First-principles data

crystal, space group, system, experimental value, functional, work function [eV]
Sn2Ba, P-3m1, (11-22) slab, -, r2SCAN+rVV10, 3.30
NbBaS3, Pm-3m, (210) slab, -, DFT-r2SCAN, 3.99
Sc2SnP, P63/mmc, (21-30) surface, -, DFT-r2SCAN, 3.39
AlZr3N, Cmcm, (130) slab, -, DFT-r2SCAN, 3.73
ZnZr2, I4/mmm, (103) slab, -, DFT-r2SCAN, 4.18
dicobalt nitride (Co2N), Pnnm, (101) slab, -, DFT-r2SCAN, 4.11
Co9Zr2Hf, R-3m, (10-11) slab, -, DFT-r2SCAN, 3.56
Cr3Mo, Cmcm, "(110) slab, without spin polarization", -, DFT (LDA), 4.28
Au2Ca, Imma, (112) slab, -, DFT-r2SCAN, 3.75
Heusler GaMnRu2, Fm-3m, (110) slab, -, DFT-r2SCAN, 4.57
dysprosium (Dy), P63/mmc, (0001) slab, "Dy (A3 (hcp), P63/mmc): work function 3.09 eV (thermionic)", r2SCAN+rVV10, 3.46
MgPm, Pm-3m, (210) slab, -, DFT-r2SCAN, 3.12
NiAuIn4, P4/mmm, "(001) surface, no spin", -, DFT-r2SCAN, 4.37
Tb5S7, C2/m, (20-3) slab, -, r2SCAN+rVV10, 3.93
Ti4SiN3, P63/mmc, (10-10) slab, -, DFT-r2SCAN, 3.22
Pd7Nb, Cmmm, (401) slab, -, DFT-r2SCAN, 4.92
Al7Cu2Ru, P4/mnc, (103) slab, -, DFT-r2SCAN, 4.25
NiHf4As, I422, "(111) slab, without spin polarization", -, DFT-r2SCAN, 3.81
Pd8Ge2Si, C2/m, (100) slab, -, DFT-r2SCAN, 4.66
RuAgO4, I41/a, (112) slab, -, DFT-r2SCAN, 5.93
CaIrIn4, Pmma, (001) surface, -, DFT-r2SCAN, 3.45
Ir3Y2Si, R-3m, (11-26) slab, -, DFT-r2SCAN, 3.64
SnCuMg, F-43m, (110) slab, -, DFT-r2SCAN, 4.29
CuMnSb2, P-3m1, (01-12) slab, -, DFT-r2SCAN, 4.64